First-principles data

DD-RSH-CAM run on cubic AlP, zirconium-for-aluminum substitution (ZrAl) (remark: less sure for a partly filled d or f shell; this method missed its lab check) finished: transition level above valence band (+1/0) = 1.95 eV, transition level below conduction band (+1/0) = 0.54 eV
r2SCAN with HSE06 band edges run on HfZrO4 (space group P-1), interstitial C, an ordered alloy (remark: a lower state may be missing; a charge may not be stable; the host's gap may be too narrow) finished: transition level above valence band (+2/+1) = 3.35 eV, transition level below conduction band (+2/+1) = 2.03 eV, transition level above valence band (+1/0) = 3.48 eV, transition level below conduction band (+1/0) = 1.90 eV
hybrid DFT (HSE06) run on wurtzite GaN (space group P63mc), Ir on Ga's site, net spin 0 μB at charge +2 and 1 μB at charge +1 finished: transition level above valence band (+2/+1) = 1.36 eV, transition level below conduction band (+2/+1) = 1.85 eV
r2SCAN with HSE06 band edges + a polaron self-interaction correction run on O2 Zr1 (space group Pca2₁), gadolinium-for-zirconium substitution (GdZr) (remark: the carriers may be the host's own; a charge may not be stable; the host's gap may be too narrow; the carriers probably lie mostly on the host's atoms; this method missed its lab check; 4f levels left out) finished: transition level above valence band (+1/0) = 0.61 eV, transition level below conduction band (+1/0) = 4.89 eV
r2SCAN with HSE06 band edges run on diamond (C), substitutional barium impurity (BaC) (remark: not converged with the cell's size; an unsure finite-size correction; the host's gap may be too narrow) finished: transition level above valence band (+2/+1) = 1.48 eV, transition level below conduction band (+2/+1) = 3.82 eV
G₀W₀@r2SCAN + r2SCAN+rVV10 relaxation energies run on h-BN (space group P63/mmc), H on N's site (remark: the host's gap may be too narrow; a doubtful quasiparticle; not converged with the cell's size; not checked against measurements) finished: transition level above valence band (+2/0) = 1.60 eV
hybrid DFT (HSE06) run on free-standing 2H-MoS₂ monolayer with an adsorbed P atom (remark: the same atoms are lower as another defect; such values missed their lab check) finished: transition level above valence band (+1/0) = 0.64 eV, transition level below conduction band (+1/0) = 1.58 eV, transition level relative to the vacuum level (+1/0) = -5.73 eV, transition level above valence band (0/-1) = 2.01 eV, transition level below conduction band (0/-1) = 0.22 eV, transition level relative to the vacuum level (0/-1) = -4.37 eV
hybrid DFT (HSE06) run on wurtzite AlN, phosphorus-for-aluminum substitution (PAl) (remark: a charge may not be stable; the host's gap may be too narrow) finished: transition level above valence band (-2/-4) = 5.53 eV, transition level below conduction band (-2/-4) = 0.07 eV
DD-RSH-CAM run on Ga1 In1 O4 Zn1 (space group R3m), strontium-for-gallium substitution (SrGa) (remark: a lower state may be missing; the carriers may be the host's own; a charge may not be stable; the host's gap may be too wide; this method missed its lab check) finished: transition level above valence band (+1/0) = 0.57 eV, transition level below conduction band (+1/0) = 3.90 eV
dielectric-dependent range-separated hybrid r2SCAN run on S monovacancy in a freestanding 2H-phase WS₂ monolayer (remark: such values missed their lab check) finished: transition level above valence band (0/-1) = 2.29 eV, transition level below conduction band (0/-1) = 0.64 eV, transition level relative to the vacuum level (0/-1) = -4.14 eV
DD-RSH-CAM run on zinc-blende GaSb (space group F-43m), Cl on Sb's site (remark: an unsure finite-size correction; spin-orbit coupling matters here, and is left out; a charge may not be stable) finished: transition level above valence band (0/-1) = 0.71 eV, transition level below conduction band (0/-1) = 0.31 eV, transition level above valence band (-1/-2) = 0.86 eV, transition level below conduction band (-1/-2) = 0.16 eV
hybrid DFT (HSE06) run on in-plane Se divacancy in free-standing puckered monolayer GeSe (remark: the same atoms are lower as another defect; such values missed their lab check) finished: transition level above valence band (+1/0) = 0.11 eV, transition level below conduction band (+1/0) = 1.80 eV, transition level relative to the vacuum level (+1/0) = -5.00 eV, transition level above valence band (0/-1) = 1.54 eV, transition level below conduction band (0/-1) = 0.37 eV, transition level relative to the vacuum level (0/-1) = -3.58 eV
G₀W₀@r2SCAN + r2SCAN relaxation energies run on zinc-blende ZnSe (space group F-43m), interstitial As (remark: a lower state may be missing; the guest may have taken a host atom's site; a charge may not be stable; an unsure finite-size correction; the host's gap may be too narrow; not converged with the cell's size; not checked against measurements) finished: transition level above valence band (+3/+2) = 0.54 eV
hybrid DFT (HSE06) run on substrate-free 1L-InSe with one adsorbed K atom (remark: a shallow level, mostly set by the cell's size; depends on the cell's size; such values missed their lab check) finished: transition level above valence band (+1/0) = 1.91 eV, transition level below conduction band (+1/0) = 0.36 eV, transition level relative to the vacuum level (+1/0) = -4.52 eV
hybrid DFT (HSE06) run on monoclinic HfO₂ (space group P2₁/c), arsenic-for-hafnium substitution (AsHf), net spin 0 μB at charge -3 and 1 μB at charge -4 (remark: one charge is never the lowest (negative U); the same atoms are lower as another defect; it has rearranged away from the named sites) finished: transition level above valence band (-3/-4) = 5.64 eV, transition level below conduction band (-3/-4) = 0.08 eV
DD-r2SCAN run on low quartz (SiO₂), fluorine-for-oxygen substitution complexed with an arsenic-for-silicon substitution (FO–AsSi), in its lowest form at each charge (remark: the pair may not be bound; not checked against measurements) finished: transition level above valence band (+2/0) = 3.50 eV, pressure coefficient of the transition level's height above the valence band (+2/0) = 136 meV/GPa, pressure coefficient of the transition level's depth below the conduction band (+2/0) = -7 meV/GPa
r2SCAN with HSE06 band edges run on zinc-blende GaP (space group F4̄3m), molybdenum-for-gallium substitution (MoGa) (remark: less sure for a partly filled d or f shell) finished: transition level above valence band (+1/0) = 0.95 eV, transition level below conduction band (+1/0) = 1.31 eV, transition level above valence band (0/-1) = 1.39 eV, transition level below conduction band (0/-1) = 0.87 eV
DD-r2SCAN run on β-Ga2O3 (space group C2/m), Mg on Ga's site, in its lowest form at each charge (remark: not checked against measurements) finished: transition level above valence band (+1/0) = 1.05 eV, pressure coefficient of the transition level's height above the valence band (+1/0) = -10 meV/GPa, pressure coefficient of the transition level's depth below the conduction band (+1/0) = 55 meV/GPa
r2SCAN with HSE06 band edges run on GeSi3 (space group P-4m2), Ag on Ge's site, an ordered alloy (remark: less sure for a partly filled d or f shell; this method missed its lab check) finished: transition level above valence band (0/-1) = 0.63 eV, transition level below conduction band (0/-1) = 0.30 eV
hybrid DFT (HSE06) run on bixbyite In₂O₃ (space group Ia3̄), silver interstitial defect (Agᵢ) (remark: a lower state may be missing; less sure for a partly filled d or f shell; a charge may not be stable; the carriers may be the host's own; the host's gap may be too narrow; this method missed its lab check) finished: transition level above valence band (+3/+2) = 0.17 eV, transition level below conduction band (+3/+2) = 2.43 eV
r2SCAN+rVV10 run on Rh_Pt in free-standing monolayer 1T-PtSe₂ (remark: such values missed their lab check) finished: transition level above valence band (+1/0) = -0.25 eV, transition level below conduction band (+1/0) = 1.82 eV, transition level relative to the vacuum level (+1/0) = -6.20 eV, transition level above valence band (0/-1) = 0.52 eV, transition level below conduction band (0/-1) = 1.05 eV, transition level relative to the vacuum level (0/-1) = -5.43 eV
HSE06 on r2SCAN geometries run on Rh_i in amorphous SiO₂, mean over cells' lowest sites (remark: not checked against measurements; a learned potential made the glass; inside a band) finished: transition level above valence band (+3/+2) = -0.51 eV
hybrid DFT (HSE06) run on Si-I, substitutional palladium impurity (PdSi), net spin 0 μB at charge 0 and 1 μB at charge -1 (remark: the spin is unsure) finished: transition level above valence band (0/-1) = 0.88 eV, transition level below conduction band (0/-1) = 0.26 eV [expt.: Si (Fd-3m): defect level above the valence band 0.34 eV (for Pd, acceptor), defect level below the conduction band 0.22 eV (single crystal, for Pd, acceptor, substitutional)]
dielectric-dependent range-separated hybrid r2SCAN run on free-standing 2H-MoSe₂ monolayer with an adsorbed Bi atom (remark: the defect holds the carrier little better than the perfect sheet does; such values missed their lab check) finished: transition level above valence band (0/-1) = 2.49 eV, transition level below conduction band (0/-1) = -0.05 eV, transition level relative to the vacuum level (0/-1) = -3.50 eV